Calculated properties

r²SCAN gives hexagonal Fe3 Sc1 Si2 (No. 191) a principal EFG component Vzz at the Sc site of 0.53 ×10²¹ V/m², an electric field gradient asymmetry η at the scandium nucleus of 0.00, a magnitude of e²qQ/h at the Sc site of 2.82 MHz, a highest Sc NQR frequency of 0.604 MHz, a principal EFG component Vzz at the Fe site of -3.15 ×10²¹ V/m² and an electric field gradient asymmetry η at the iron nucleus of 0.41.
r²SCAN gives orthorhombic La2 Mg1 S5 Zn1 (No. 36) a principal EFG component Vzz at the Mg site of -0.62 ×10²¹ V/m², an electric field gradient asymmetry η at the magnesium nucleus of 0.67, a magnitude of e²qQ/h at the Mg site of 2.99 MHz, a highest Mg NQR frequency of 0.835 MHz, a principal EFG component Vzz at the Zn site of 6.00 ×10²¹ V/m² and an electric field gradient asymmetry η at the zinc nucleus of 0.18.
r²SCAN gives monoclinic La4 Rh1 Sb1 (No. 15) a principal EFG component Vzz at the Rh site of 19.4 ×10²¹ V/m², an electric field gradient asymmetry η at the rhodium nucleus of 0.39, a principal EFG component Vzz at the Sb site of 9.98 ×10²¹ V/m², an electric field gradient asymmetry η at the antimony nucleus of 0.01, a magnitude of e²qQ/h at the Sb site of 131 MHz and a highest Sb NQR frequency of 39.3 MHz.
r²SCAN predicts that Sc5Ru4Sn (P4/mmm) has a principal EFG component Vzz at the Sn site of -10.3 ×10²¹ V/m² and an electric field gradient asymmetry η at the tin nucleus of 0.00.